Calculated properties

formula & symmetry & theory & result \\
\hline
monoclinic CoSeO₄·H₂O & C2/c, #15 & r2SCAN+U & mean Co on-site force constant 178 N/m; mean H on-site force constant 251 N/m; mean Se on-site force constant 932 N/m; mean O on-site force constant 324 N/m \\
tetragonal RhAsO₄ & I4₁md, #109 & r²SCAN & mean Rh on-site force constant 586 N/m; mean As on-site force constant 422 N/m; mean O on-site force constant 278 N/m \\
PbCuP2O7 & P21/c & r²SCAN & mean Pb on-site force constant 79 N/m; mean Cu on-site force constant 196 N/m; mean P on-site force constant 975 N/m; mean O on-site force constant 344 N/m \\
Ga5P3Se2S & Pmm2 & r²SCAN & mean Ga on-site force constant 169 N/m; mean P on-site force constant 205 N/m; mean Se on-site force constant 136 N/m; mean S on-site force constant 140 N/m \\
monoclinic Ca₂ZnPN & P2₁/m, #11 & r²SCAN & mean Ca on-site force constant 100 N/m; mean Zn on-site force constant 157 N/m; mean P on-site force constant 118 N/m; mean N on-site force constant 160 N/m \\
orthorhombic Y₂Se₂S & Cmcm, #63 & r²SCAN & mean Y on-site force constant 115 N/m; mean Se on-site force constant 94 N/m; mean S on-site force constant 122 N/m \\
alpha-SnTe & - & r2SCAN+rVV10 & mean Sn on-site force constant 43 N/m; mean Te on-site force constant 56 N/m \\
full-Heusler Fe₂TaAl & - & r²SCAN & mean Fe on-site force constant 238 N/m; mean Ta on-site force constant 307 N/m; mean Al on-site force constant 188 N/m \\
monoclinic ordered AgTe₀.₅SeS₀.₅ & Cc, #9 & r2SCAN+rVV10 & mean Ag on-site force constant 45 N/m; mean Te on-site force constant 146 N/m; mean Se on-site force constant 84 N/m; mean S on-site force constant 102 N/m \\
triclinic Ba₂Fe(BO₃)₂ & P-1, #2 & r2SCAN+U & mean Ba on-site force constant 117 N/m; mean Fe on-site force constant 141 N/m; mean B on-site force constant 586 N/m; mean O on-site force constant 278 N/m \\
monoclinic Co(NH₃)₂Cl₂ & C2/m, #12 & r2SCAN+U+rVV10 & mean Co on-site force constant 142 N/m; mean N on-site force constant 824 N/m; mean H on-site force constant 270 N/m; mean Cl on-site force constant 58 N/m \\
tetragonal GdCoSi & P4/nmm, #129 & r²SCAN & mean Gd on-site force constant 114 N/m; mean Co on-site force constant 191 N/m; mean Si on-site force constant 175 N/m \\
cubic Sr₂MnTiO₆ & Fm-3m, #225 & r2SCAN+U & mean Sr on-site force constant 112 N/m; mean Mn on-site force constant 427 N/m; mean Ti on-site force constant 311 N/m; mean O on-site force constant 187 N/m \\
cubic AlF₃ & Im-3, #204 & r²SCAN & mean Al on-site force constant 395 N/m; mean F on-site force constant 184 N/m \\
Li₆VCl₈ Suzuki phase & - & r2SCAN+U & mean Li on-site force constant 24 N/m; mean V on-site force constant 161 N/m; mean Cl on-site force constant 61 N/m \\
beta-RbSiH₃ & - & r²SCAN & mean Rb on-site force constant 25 N/m; mean Si on-site force constant 259 N/m; mean H on-site force constant 92 N/m \\
Ta2Ir2InSb & I-42d & r²SCAN & mean Ta on-site force constant 234 N/m; mean Ir on-site force constant 271 N/m; mean In on-site force constant 184 N/m; mean Sb on-site force constant 226 N/m \\
monoclinic Ba₂BiSbO₆ & C2/m, #12 & r²SCAN & mean Ba on-site force constant 88 N/m; mean Bi on-site force constant 192 N/m; mean Sb on-site force constant 531 N/m; mean O on-site force constant 139 N/m \\
trigonal NaTlF₄ & P3₁21, #152 & r²SCAN & mean Na on-site force constant 43 N/m; mean Tl on-site force constant 255 N/m; mean F on-site force constant 93 N/m \\
orthorhombic ordered Rb₀.₅Li₀.₅Cl & Cmcm, #63 & r2SCAN+rVV10 & mean Rb on-site force constant 34 N/m; mean Li on-site force constant 48 N/m; mean Cl on-site force constant 46 N/m \\
tetragonal K₂MgF₄ & I4/mmm, #139 & r²SCAN & mean K on-site force constant 49 N/m; mean Mg on-site force constant 209 N/m; mean F on-site force constant 89 N/m \\
cubic ordered In₀.₇₅Ga₀.₂₅Sb & P-43m, #215 & r2SCAN+rVV10 & mean In on-site force constant 115 N/m; mean Ga on-site force constant 111 N/m; mean Sb on-site force constant 135 N/m \\
Na2MoO3(SeO3) & P213 & r²SCAN & mean Na on-site force constant 42 N/m; mean Mo on-site force constant 826 N/m; mean Se on-site force constant 549 N/m; mean O on-site force constant 251 N/m \\
monoclinic Dy₂O₂(SO₄) & C2/c, #15 & r²SCAN & mean Dy on-site force constant 225 N/m; mean S on-site force constant 1262 N/m; mean O on-site force constant 313 N/m \\